Calculated properties

formula & space group & case & method & remark & result \\
\hline
wurtzite aluminium nitride & - & pair made of a substitutional Zr impurity at the Al site and a substitutional Hf impurity at the Al site, charge +1, spin 1/2, about C1 symmetry, nucleus: N with 3 Al at 1.87 to 1.89 Å and 1 Zr at 2.10 Å, 2.1 Å from the atom with the most spin & HSE & - & isotropic ¹⁴N hyperfine coupling a 8.57 MHz; axial ¹⁴N hyperfine coupling b (A∥ = a + 2b) 1.88 MHz; quadrupole coupling eQVzz/h of ¹⁴N -0.99 MHz; field-gradient asymmetry η 0.12; net spin on the atom (in its Voronoi cell) 0.037 electrons; net s spin on the atom (in its PAW sphere) 0.003 electrons \\
wurtzite GaN & P63mc & Co on Ga's site, charge +1, spin 5/2, about C3v symmetry, nucleus: N with 1 Co at 1.91 Å and 3 Ga at 1.98 to 1.99 Å, 1.91 Å from the atom with the most spin, mean of 3 alike & r2SCAN on HSE06 geometries & in a test radical the isotropic part was over 25% off the all-electron value & isotropic ¹⁴N hyperfine coupling a 8.70 MHz; axial ¹⁴N hyperfine coupling b (A∥ = a + 2b) 1.62 MHz \\